According to PBEsol+D3, AlAs3GaIn(100) surface (Imm2, No. 44) (4.1 Å film) (remark: doubtful: it includes the strain energy of another functional's geometry) has a surface energy γ of 0.71 J m⁻².